Compound; Case; Functional; Remark; Energy change on adsorption of the intact molecule (negative if bound) [eV]
amorphous HfO2 with 6.7 OH per nm²; "HfCl4 adsorbed on a full inhibitor layer of 1,3-dimethylimidazol-2-ylidene (bound by IMe + H* → C5H9N2*; 0.8 per nm²), 1.19 nm² cell"; rev-vdW-DF2//r2SCAN+rVV10; "not checked against measurements; one patch of a glass that a learned potential made"; -2.82
β-Si3N4(0001) with 6.0 OH and 6.0 NH per nm², carrying the product of O-H* + RuCp2 → O-Ru(C5H5)* + CpH; H2 adsorbed, lateral cell area: 1.50 nm²; rev-vdW-DF2//r2SCAN+rVV10; "not checked against measurements; the slab has a lower form"; -0.50
pristine (100) surface of TiN; "MoCl5 adsorbed on a full inhibitor layer of diethyl sulfide (bound by Et2S → C2H5S* + C2H5*; 2.2 per nm²), lateral cell area: 1.78 nm²"; optB88-vdW//r2SCAN+rVV10; not checked against measurements; -3.25
bare W(110); "TaCl5 adsorbed on a full inhibitor layer of aniline (bound by aniline → C6H6N* + ½ H2; 2.7 per nm²), 1.48 nm² cell"; optB88-vdW//r2SCAN+rVV10; not checked against measurements; -1.23
Mo(110) (clean surface); "H2 adsorbed on a full inhibitor layer of methanesulfonic acid (bound by MeSO3H → CH3SO3* + ½ H2; 5.9 per nm²), lateral cell area: 1.54 nm²"; RPBE//r2SCAN+rVV10; r2SCAN+rVV10 missed its lab check on layers' densities and losses; 0.18
Cu(100) (clean surface); MoCl5 adsorbed, lateral cell area: 1.01 nm²; optB88-vdW//r2SCAN+rVV10; not checked against measurements; -3.24
Ru(0001) (clean surface); "bis(ethylcyclopentadienyl)ruthenium adsorbed on a full inhibitor layer of chlorotrimethylsilane (bound by SiMe3Cl → SiC3H8Cl* + ½ H2; 2.5 per nm²), lateral cell area: 1.57 nm²"; r2SCAN+rVV10; not checked against measurements; -0.66
hydroxylated m-ZrO2(-111) surface (4.5 bridging OH/nm²); bis(acetylacetonato)dicarbonylruthenium adsorbed, lateral cell area: 1.33 nm²; ωB97M-V//r2SCAN+rVV10; "not checked against measurements; crowded by its periodic images; includes a rearrangement of the surface; the adsorbed molecule has a nearly broken bond"; -2.26
bare cubic TaN(100), distorted; "MoO2Cl2 adsorbed on a full inhibitor layer of aniline (bound by aniline → C6H6N* + ½ H2; 3.9 per nm²), less one molecule per cell,, 1.54 nm² cell"; r2SCAN+rVV10; "not checked against measurements; its electronic state is in doubt; the ideal slab's distortion is peculiar to this cell"; -6.05
alpha-cristobalite SiO2(101) with 4.9 surface hydroxyls per nm² present as single silanols; "HfCl4 adsorbed on a full inhibitor layer of (dimethylamino)trimethylsilane (bound by SiMe3(NMe2) + H* → SiC3H9* + C2H7N; 2.5 per nm²), less one molecule per cell,, lateral cell area: 1.63 nm²"; rev-vdW-DF2//r2SCAN+rVV10; not checked against measurements; -0.90
H-passivated 4H-SiC(0001) with one H atom per top-layer Si; (cyclopentadienyl)tris(dimethylamido)hafnium adsorbed, lateral cell area: 0.98 nm²; ωB97M-V//r2SCAN+rVV10; "not checked against measurements; on the hexagonally stacked one of this polytype's two terraces"; -0.78
native oxide of Co metal (wurtzite CoO(0001) model, 5.7 bridging OH groups per nm²); "MoCl5 adsorbed on a full inhibitor layer of butylphosphonic acid (bound by BuPO3H2 → PC4H10O3* + H*; 2.8 per nm²), lateral cell area: 1.40 nm²"; optB88-vdW//r2SCAN+rVV10; "not checked against measurements; this method nearly closes the oxide's gap"; -2.00
Cu2O(100) with 5.6 bridging OH per nm² (a model of copper's native oxide), carrying the product of O-H* + MoF6 → O-MoF5* + HF; H2 adsorbed, lateral cell area: 1.43 nm²; rev-vdW-DF2//r2SCAN+rVV10; "not checked against measurements; the precursor's own reaction is doubtful"; -0.05
Si0.5Ge0.5(100), with OH on each dimer's Si and H on its Ge, on alternate sides of the row; "MoO2Cl2 adsorbed on a full inhibitor layer of (dimethylamino)trimethylsilane (bound by SiMe3(NMe2) + H* → SiC3H9* + C2H7N; 3.3 per nm²), 1.22 nm² cell"; HSE06-D3(BJ)//r2SCAN+rVV10; "not checked against measurements; one random arrangement of the alloy"; -0.47
amorphous MoO3 with 4.1 OH per nm² (a model of molybdenum's native oxide), carrying the product of Ru(cymene)(chd) → Ru(cymene)* + chd; H2 adsorbed, lateral cell area: 1.46 nm²; optB88-vdW//r2SCAN+rVV10; "not checked against measurements; includes a rearrangement of the surface; one patch of a glass that a learned potential made; the precursor's own reaction is doubtful"; -0.20
amorphous WO3 with 4.1 OH per nm² (a model of tungsten's native oxide), carrying the product of O-H* + MoO2Br2 → O-MoO2Br* + HBr; H2 adsorbed, 1.46 nm² cell; ωB97M-V//r2SCAN+rVV10; "not checked against measurements; one patch of a glass that a learned potential made"; -0.12